Simulation summary

Cs3RbOCl2 (Immm) | AM05 (remark: doubtful) | orientationally averaged effective hole mass (harmonic average) 0.887 m₀
TlNaO (#59) | vdW-DF-C09 | orientationally averaged effective hole mass (harmonic average) 0.696 m₀
LuScO3 (lutetium scandate) (#160) | r²SCAN | orientationally averaged effective hole mass (harmonic average) 0.970 m₀
BiCd2SbO6 (#148) | r²SCAN | orientationally averaged effective hole mass (harmonic average) 1.344 m₀ | median photon energy hν for optical transitions 6.761 eV